First-principles data

Crystal  System  Method  Remark  Phonon thermal conductivity at room temperature and a defect density of 1 × 10²¹ cm⁻³ [W/(m K)]
Si  W_Si defect, neutral charge state, spin magnetic moment 2 μB  r2SCAN + T-matrix and Boltzmann transport  this method missed its lab check; leaves out scattering by the defect's spin or reorientation; rough, as it's largely extrapolated to long waves  16.1